{"compound": "PtHgF6", "space_group": "R-3", "method": "WC", "volume [Å³/atom]": 13.2}
{"compound": "BaZrN2", "space_group": "R-3m", "method": "r²SCAN", "volume [Å³/atom]": 15.9}
{"compound": "YNi2Ga", "space_group": "P63/mmc", "method": "PET-OMat-S (machine-learned potential)", "volume [Å³/atom]": 16.4}
{"compound": "Hf2Zr2Al3", "space_group": "P6/mmm", "system": "+2% (0001) biaxial strain", "method": "N12", "volume [Å³/atom]": 19.8}